Sb2TiScO6 (I4/m, no. 87), at 12 GPa by DFT (LDA) => volume 11 A^3/atom
AlBSb2 (P3m1) by DFT-PBEsol => theoretical density 5.009 g/cm³, mean distance to the closest neighbouring atom 2.388 Å, unit cell dimension a 3.976 Å, c 6.811 Å, mean bond length between the Al site and its 4 nearest neighbours 2.593 Å